Computed values

Calculations on tetragonal Tl₂BaSnSe₄ [I4̄2m] with r2SCAN meta-GGA yield a magnetic moment of 0.00 μB per atom.

Calculations on orthorhombic RbAc₂CuSeS₃ [Cmcm] with GGA-PBEsol yield a magnetic moment of 0.00 μB per atom.

With r2SCAN+D4, we obtain for orthorhombic HgICl [Pmm2] a magnetic moment of 0.00 μB per atom.

With r2SCAN+rVV10, we obtain for monoclinic YScBrCl₂ [C2/m] a magnetic moment of 0.00 μB per atom.

Calculations on MgB2N2 [P63/mmc] with r2SCAN meta-GGA yield a magnetic moment of 0.00 μB per atom.

Calculations on tetragonal Ba₃Ca₂Ge₃ [I4̄2m] with r2SCAN meta-GGA yield a magnetic moment of 0.00 μB per atom.

With r2SCAN meta-GGA, we obtain for tetragonal CuBr [P4/nmm] a magnetic moment of 0.00 μB per atom.

With r2SCAN+rVV10, we obtain for monoclinic Hg₃Ta₂O₂F₈ [P2₁/c] a magnetic moment of 0.00 μB per atom.

Calculations on hexagonal K₂CeF₆ [P6̄2m] with r2SCAN+rVV10 yield a magnetic moment of 0.00 μB per atom.

Calculations on cubic Zn₄TeO₇ [F4̄3m] with HSE06 hybrid DFT yield a magnetic moment of 0.00 μB per atom.

With HSE06 hybrid DFT, we obtain for orthorhombic Rb₂P₂S₆ [Immm] a magnetic moment of 0.00 μB per atom.

Calculations on BeAs2 [C2221] with r2SCAN meta-GGA yield a magnetic moment of 0.00 μB per atom.

With r2SCAN+rVV10, we obtain for orthorhombic LiTl₃F₄ [Cmm2] a magnetic moment of 0.00 μB per atom.

Calculations on tetragonal CsRaOs₄P₄ [P4/mmm] with r2SCAN meta-GGA yield a magnetic moment of 0.00 μB per atom.

With r2SCAN+rVV10, we obtain for hexagonal ScI₃ [P6₃/mcm] a magnetic moment of 0.00 μB per atom.

With r2SCAN meta-GGA, we obtain for η-MgZn₂ [P6₃/mmc] a magnetic moment of 0.00 μB per atom.